Calculated properties

formula & space group & case & functional & remark & result \\
\hline
Re & P63/mmc & - & RPBE on rescaled r2SCAN geometries & not checked against measurements & bulk ballistic conductance per area at 300 K (along [2-1-10]) 1.10 ×10¹⁵ S/m² \\
additional O atom in a-W39Si23N38 & - & average over simulation cells, zero-point energy not included & r2SCAN & not checked against measurements; a most stable site has a host atom moved to another place, and a lower one may have been missed; a site's energy may be too low, if the glass itself settled; a cell of the glass isn't fully settled; a learned potential made the glass & solution energy at the most stable site (per atom, from triplet O2 gas) -3.89 eV \\
alpha-GaN & - & substitutional potassium impurity at the gallium site, charge -1, spin 1/2, about Cs symmetry, nucleus: Ga with 4 N at 1.94 to 1.98 Å, 4.95 Å from the atom with the most spin & HSE06 & the isotropic part lacks core polarization & principal ⁶⁹Ga hyperfine value (smallest in size) -4.30 MHz; principal ⁶⁹Ga hyperfine value (middle in size) -4.84 MHz; principal ⁶⁹Ga hyperfine value (largest in size) -4.85 MHz \\
cubic rocksalt (B1) GaN with calcium and tin substituting 4.17% and 4.17% of the cations, respectively & - & zero stress, one Ga44Ca2Sn2N48 special quasirandom structure (SQS) & PBEsol & the same calculation in r2SCAN+rVV10 missed its lab check & energy relative to the wurtzite phase 750.2 meV per formula unit \\
near-interface N_O plus H in an a-SiO2/a-InGaZnO4 stack & - & at a depth of 1.3 Å in amorphous InGaZnO4 from interface 1 & HSE06 & one site in one model; the glass itself may hold the carrier; the passivant doesn't stay bonded at the defect; includes a wider rearrangement of the stack; an unsure charge correction; this method missed its lab check & transition level above valence band of amorphous InGaZnO4 (+6/0) 2.03 eV \\
amorphous In-Ga oxide (In:Ga = 3:1) & - & In atom (bonded to 5 O; to 6 O without the defect; 2.33 Å from the defect) at interstitial H (charge -1; as a hydroxyl; nearest metals In at 2.3 Å, In at 2.4 Å, In at 2.7 Å, In at 2.9 Å and In at 2.9 Å) & LAK on r2SCAN geometries & such values missed their lab check, which had only other elements; a learned potential made the glass; metals trap two of the electrons, and in HSE06 such forms are almost never as stable as charge +1 & quadrupole coupling C_Q of ¹¹⁵In 168 MHz \\
amorphous oxide of In and Ga in the atomic ratio 2:1 & - & O atom (bonded to 4 In; 3.49 Å from the defect) at an O vacancy holding two H (charge 0; as two H on metals; the missing O was bonded to 2 In and 1 Ga; nearest metals Ga at 1.9 Å, In at 2.0 Å, In at 2.1 Å, In at 3.4 Å and In at 3.8 Å) & r2SCAN & such values missed their lab check; a learned potential made the glass; the structure isn't a minimum in HSE06; includes a lasting rearrangement of the glass & quadrupole coupling C_Q of ¹⁷O 2.28 MHz; field-gradient asymmetry η 0.72 \\
N on O's site near the interface of SiO2 on the polar faces of GaN & - & 1.2 Å into the amorphous SiO2 from interface 2, the N face, (000-1), of GaN against SiO2, at a site bonded to 2 Si & r2SCAN & one site in one model; shallow levels aren't counted; includes a wider rearrangement of the stack & stable charge with the Fermi level at the VBM of GaN 2 e; stable charge with the Fermi level at the CBM of GaN -1 e \\
TiAl3 & I4/mmm & phosphorus interstitial, energetically preferred site, P surrounded by 5 Al and 4 Ti, off-site Al host atoms, with respect to the isolated P2 molecule & RPBE on rescaled r2SCAN geometries & not checked against measurements & solution energy (without zero-point energy) 0.83 eV; solution energy (with zero-point energy from r2SCAN) 0.86 eV \\
amorphous In-Ga-Zn-O (In:Ga:Zn = 1:1:2) & - & In atom (bonded to 5 O; to 6 O without the defect; 2.39 Å from the defect) at an O vacancy (charge +2; the missing O was bonded to 1 In and 2 Ga; nearest metals Ga at 1.8 Å, In at 2.4 Å, Ga at 2.7 Å, Ga at 3.2 Å and In at 3.6 Å) & LAK on r2SCAN geometries & such values missed their lab check, which had only other elements; a learned potential made the glass & quadrupole coupling C_Q of ¹¹⁵In -199 MHz \\
InAlP2 & P-4m2 & substitutional vanadium impurity at the aluminum site & r2SCAN with HSE06 band edges & less sure for a partly filled d or f shell; this method missed its lab check & transition level above valence band (+1/0) 0.29 eV; transition level below conduction band (+1/0) 1.97 eV; transition level above valence band (0/-1) 1.71 eV; transition level below conduction band (0/-1) 0.55 eV \\
amorphous HfO2 loaded with 15.1 nm⁻² HF, starting from the bare surface & - & recoil ejection of HfF3 from the surface, 14.88 eV center-of-mass recoil of HfF3 along the outward normal, with its Hf atom 1.54 Å below the highest atom and 3 Hf-F bonds to the substrate, cell area 1.19 nm², T = 0 K, one trajectory & r2SCAN molecular dynamics & may be off, as the trajectory didn't conserve energy well; a learned potential made the glass & gain in potential energy (at 14.8 fs) 1.21 eV; gain in potential energy (at 31.3 fs) 2.93 eV; gain in potential energy (at 47.8 fs) 4.04 eV; gain in potential energy (at 67.3 fs) 4.87 eV; gain in potential energy (at 88.3 fs) 4.94 eV; gain in potential energy (at 110.8 fs) 5.58 eV \\
SnS-structured monolayer SnGeSSe with Ge and Se uppermost and Sn and S lowermost & - & in a form that is relaxed from a start with the two planes slid opposite ways, and the metals close together between the chalcogens, on the polar form's lattice & r2SCAN & not checked against measurements & energy relative to the polar form 71.96 meV per 4-atom cell \\
amorphous phase of SnO2 & - & reaction Sn-O + HBr → Sn-Br + H-O of one molecule with one Sn-O bond, at a typical 2.05 Å bond making Sn–O–Sn angles of 102° and 130°, target Sn bonded to 6 O, leaving O to 3 Sn & PBE0-D3(BJ) on r2SCAN+rVV10 geometries & a learned potential made the glass & calculated gap of the cell at Γ (before the molecule comes) 3.08 eV; calculated gap of the cell at Γ (with the molecule beside it, before it reacts) 2.52 eV; calculated gap of the cell at Γ (at the transition state) 2.66 eV; calculated gap of the cell at Γ (in the product) 2.81 eV \\
zinc blende CdTe & - & substitutional hafnium impurity at the cadmium site & DD-RSH-CAM & spin-orbit coupling matters here, and is left out; less sure for a partly filled d or f shell & transition level above valence band (+2/+1) 1.33 eV; transition level below conduction band (+2/+1) 0.63 eV; transition level above valence band (+1/0) 1.92 eV; transition level below conduction band (+1/0) 0.04 eV \\
Cu2O & Pn-3m & Mg on Cu's site next to Na on Cu's site, in its lowest form at each charge & HSE06 & not checked against measurements & lowest principal value of the elastic dipole (positive if it expands the crystal) (charge +1, Fermi level at the valence band top) -10.6 eV; middle principal value of the elastic dipole (positive if it expands the crystal) (charge +1, Fermi level at the valence band top) -7.8 eV; highest principal value of the elastic dipole (positive if it expands the crystal) (charge +1, Fermi level at the valence band top) -5.3 eV \\
Pd2Al3 & P-3m1 & free-standing 1.9 nm thick (10-10) film, 16 atomic layers, both faces Al-terminated, 300 K, current along [1-210] & RPBE on rescaled r2SCAN geometries & not checked against measurements & ballistic conductance per width (Fermi level shifted by -0.2 eV) 12.0 G₀/nm; ballistic conductance per width (Fermi level shifted by -0.1 eV) 11.7 G₀/nm; ballistic conductance per width (Fermi level shifted by +0.1 eV) 11.7 G₀/nm; ballistic conductance per width (Fermi level shifted by +0.2 eV) 13.8 G₀/nm \\
diamond-cubic Ge & Fd-3m & complex formed by a substitutional gallium impurity and the oxygen interstitial, defect charge -1, lattice constants taken from experiment & r2SCAN & such values missed their lab check; one k-point can split like atoms by about 0.3 eV & initial-state Ge 2p binding-energy shift from the perfect crystal (one atom 4.6 Å from the defect's centre) -0.35 eV; initial-state Ge 2p binding-energy shift from the perfect crystal (mean over 2 atoms 4.7 Å from the defect's centre) -0.13 eV; initial-state Ge 2p binding-energy shift from the perfect crystal (mean over 2 atoms 5.2 Å from the defect's centre) -0.10 eV \\
1L MgCl2 on 1L HfS2 in parallel orientation with AbC BcA registry & - & site letters run upward, cations lowercase and anions uppercase, layers constrained to equal in-plane lattice constants & HSE06 on r2SCAN+rVV10 geometries & not checked against measurements & calculated band gap 2.07 eV \\
oxidation of the In–N bond in the InN cluster model In(OH)2(H2O)-NH2 by H2O2 in aqueous solution & - & 3 more waters included explicitly, 1 mol dm⁻³ etchant, oxidation proceeds stepwise & ωB97M-V/SMD//B3LYP-D4 & this method missed its lab check; includes the metal's uptake of water; the metal may hold too few waters & electronic energy of the first transition state relative to the separated reactants (In-O forms and H transfer) -41.6 kJ/mol \\
antipolar orthorhombic (Pbca) Hf0.75Zr0.25O2 with Sc on 6.25% of the cation sites and compensating vacancies on 1.56% of the O sites & - & stress-free, one quasi-random Hf23Zr7Sc2O63 cell & r2SCAN+rVV10 & - & effective coordination number of Sc 6.3; mean bond length of Sc 2.140 Å; effective coordination number of Hf 6.8; mean bond length of Hf 2.129 Å; effective coordination number of Zr 6.8; mean bond length of Zr 2.150 Å \\
Ti & P63/mmc & free-standing 1.86 nm thick (0001) film, 8 atomic layers & RPBE on rescaled r2SCAN geometries & this method missed its lab check on elements' work functions & work function 3.98 eV \\
wurtzite AlN & P6_3mc & substitutional platinum impurity at the aluminum site, total magnetic moment 2 μB for q = -1 and 1 μB for q = -2 & HISS & this method missed its lab check & transition level above valence band (-1/-2) 4.15 eV; transition level below conduction band (-1/-2) 2.47 eV \\
amorphous In-Ga-Zn oxide (In:Ga:Zn = 3:2:1) & - & In atom (bonded to 5 O at 2.07 to 2.19 Å) (the higher in coupling of 2 such), defect-free, quenched sample 6 & r2SCAN with semicore states & such values missed their lab check, which had only other elements; a learned potential made the glass & quadrupole coupling C_Q of ¹¹⁵In 188 MHz \\
amorphous oxide of Ga and Zn in the atomic ratio 1:5 & - & Zn atom (with a share of the trapped electrons; neighbours O at 1.94, 2.07 and 2.16 Å; nearest metal Zn at 2.45 Å; 4.13 Å from the defect) at interstitial H (charge -1; as a hydroxyl; nearest metals Zn at 2.5 Å, Zn at 2.6 Å, Zn at 2.7 Å, Zn at 2.8 Å and Zn at 2.9 Å) & r2SCAN & not checked against measurements; a learned potential made the glass; metals trap two of the electrons, and in HSE06 such forms are almost never as stable as charge +1; includes a lasting rearrangement of the glass; without the cell's charged background, about 0.2 eV higher per unit of positive charge; with the core hole its sign may differ & initial-state Zn 1s binding-energy shift (relative to its element's mean in the defect-free film) 0.76 eV; initial-state Zn 1s binding-energy shift (relative to the same atom without the defect) 0.85 eV \\
polar orthorhombic (Pca21) Hf0.5Zr0.5O2 with N on 3.12% of the anion sites and compensating vacancies on 1.56% of the O sites & - & (111) film at +2% biaxial strain, one quasi-random Hf16Zr16O61N2 cell & LDA & not checked against measurements & lattice constant a 5.246 Å; lattice constant b 5.041 Å; lattice constant c 5.060 Å \\
gas-phase ion-pair formation e⁻ + Ir(NMe2)3 → Ir(NMe2)2⁻ + NMe2⁺ (rearranged) + e⁻ & - & - & B2GP-PLYP-D3(BJ)//ωB97X-D3(BJ) & not checked against measurements & thermochemical threshold energy at 0 K 7.77 eV \\
2H-MoS2 & P6_3/mmc & complex formed by a substitutional carbon impurity at the sulfur site and a substitutional carbon impurity at the sulfur site, 2H polytype, at the measured lattice, charge 0, D3h symmetry, local vibrational mode: the 2nd highest of 5, shared by the defect's C and C, 2-fold degenerate & HSE06 & - & harmonic wavenumber 708 cm-1 \\
amorphous In-Ga-Zn oxide (In:Ga:Zn = 1:4:1) & - & O atom (bonded to 1 In and 2 Ga; 2.83 Å from the defect) at an O vacancy holding one H (charge +1; as H on metal; the missing O was bonded to 1 In and 3 Ga; nearest metals Ga at 1.9 Å, Ga at 2.1 Å, Ga at 2.5 Å, In at 2.5 Å and Ga at 3.2 Å) & r2SCAN & not checked against measurements; a learned potential made the glass; without the cell's charged background, about 0.2 eV higher per unit of positive charge; with the core hole its sign may differ & initial-state O 1s binding-energy shift (relative to its element's mean in the defect-free film) 0.38 eV; initial-state O 1s binding-energy shift (relative to the same atom without the defect) -0.10 eV \\
amorphous In-Ga-Zn oxide (In:Ga:Zn = 2:1:3) & - & O atom (bonded to 2 In and 2 Zn at 1.97 to 2.23 Å), defect-free, quenched sample 6 & r2SCAN with semicore states & such values missed their lab check; a learned potential made the glass & quadrupole coupling C_Q of ¹⁷O -1.85 MHz \\
h-BN & - & complex formed by a substitutional carbon impurity at the nitrogen site and a substitutional carbon impurity at the nitrogen site, at the measured lattice, charge -1, spin 1/2, about C2v symmetry, nucleus: N with 3 B at 1.41 to 1.45 Å, 2.58 Å from the atom with the most spin & DD-PBE0 on HSE06 geometries & - & isotropic ¹⁴N hyperfine coupling a -1.15 MHz; axial ¹⁴N hyperfine coupling b (A∥ = a + 2b) -0.30 MHz; quadrupole coupling eQVzz/h of ¹⁴N 0.28 MHz; net spin on the atom (in its Voronoi cell) -0.004 electrons \\
V-doped 2H-MoSe2 (P63/mmc) with 4.17% of Mo sites substituted (6.7×10²⁰ cm⁻³) & - & non-SOC calculation, bulk layered phase, ordered array of charge-neutral dopants, undoped lattice constants from r2SCAN+rVV10 & LAK on r2SCAN+rVV10 geometries & not checked against measurements; the sampled k-points may miss some valleys & Fermi level below the valence band edge 0.245 eV; Fermi level below the conduction band edge 1.262 eV \\